Simulation summary

MgZnCdSe3 in P21, #4
functional: B3LYP
remark: doubtful: it includes the strain energy of another functional's geometry
energy of mixing from MgZn2Se3 and MgCd2Se3 in the Cmc21 structure: 2.126 meV/atom

CdAs2 in I4122, +1.6% uniaxial strain along [001]
functional: DFT (r2SCAN)
energy relative to the unstrained cell: 1.325 meV/atom
uniaxial stress, positive in tension: 1.045 GPa